Calculated properties

formula; space group; case; method; result; lab value
KAgF6; R-3m, no. 166; under 1.5 GPa; DFT-HSE06; theoretical direct band gap 3.429 eV; -
cubic cadmium peroxide; -; -; r2SCAN50; theoretical direct band gap 6.718 eV; -
CdHgSTe; R3m, no. 160; ε_biax = -1.2% in the (10-10) plane; HISS; "theoretical direct band gap 0.220 eV; strain energy per atom 2.256 meV atom⁻¹; mean in-plane stress σ∥ (positive = tensile) -0.982 GPa"; -
Te4Sb3AsI4; Cm, no. 8; -; HSE06+D3(BJ); theoretical direct band gap 1.234 eV; -
Ba2LiO2Br; R-3m; -; HISS+SOC; theoretical direct band gap 5.281 eV; -
Ga3AlP4; Amm2; on the lattice of Ga3AlAs4; r2SCAN+D4; theoretical direct band gap 1.526 eV; -
aluminum arsenate; I41/amd, no. 141; -; DFT-HSE06; theoretical direct band gap 4.953 eV; -
β-zinc pyrophosphate; -; -; HISS; theoretical direct band gap 7.785 eV; -
ordered In0.75Al0.25As; I-42m, no. 121; -; MVS; theoretical direct band gap 1.786 eV; -
MgTiO3; Pnma; on the lattice of MgSiO3; r2SCAN0+SOC; theoretical direct band gap 5.354 eV; unstrained MgTiO3 (geikielite, R-3): band gap = 3.7 eV
LaAlF6; Fm-3m, no. 225; -; DD-r2SCANH; theoretical direct band gap 13.09 eV; -
La6MoO12; R-3, no. 148; ε_biax = +1.5% in the (10-10) plane; DFT-HSE06; theoretical direct band gap 3.774 eV; -
Cu2ZnSiSSe3; Cm; +0.8% biaxial strain in the (001) plane; PBE0; "theoretical direct band gap 2.401 eV; strain energy per atom 0.731 meV atom⁻¹; mean in-plane stress σ∥ (positive = tensile) 0.706 GPa"; -
Li6SbO5I; F-43m, no. 216; in the unit cell of Li6PO5I; DFT-HSE06; theoretical direct band gap 4.189 eV; -
CaMgSe2; R3m, no. 160; -; GLLB-SC; theoretical direct band gap 4.592 eV; -
Mg3Cd4S5Se2; R3m; on the lattice of Mg3Zn4S5Se2; r2SCAN+D4+SOC; theoretical direct band gap 2.339 eV; -
GaAl3P3Sb; Cm, no. 8; -; HISS; "theoretical direct band gap 1.398 eV; direction-averaged hole mass mh (harmonic mean) 0.324 mₑ; G_Hill 48.59 GPa; E_VRH 121.9 GPa; Voigt-Reuss-Hill Poisson ratio ν_VRH 0.254; calculated Vickers hardness (empirical relation) 7.338 GPa"; -
Cd2Hg2SeTe3; R3m, no. 160; -; DFT-HSE06; theoretical direct band gap 0.307 eV; -
Mg2CdZnO4; P-4m2; +1% uniaxial strain along [001], other dimensions held; DFT-HSE06; theoretical direct band gap 2.893 eV; -
AlB3N4; P-4m2; -; WC; theoretical direct band gap 3.337 eV; -
In3AlSb2As2; C2, no. 5; under 1 GPa; DFT-HSE06; theoretical direct band gap 0.882 eV; -
ordered BaS0.5Se0.5; R3m, no. 160; in the unit cell of Sr2SSe; LC-ωPBE; theoretical direct band gap 7.808 eV; -
Al3GaPAsSb2; Amm2, no. 38; -; r2SCAN+D3(BJ); theoretical direct band gap 0.669 eV; -
GeHfO4; Cmmm, no. 65; -; TASK; theoretical direct band gap 2.942 eV; -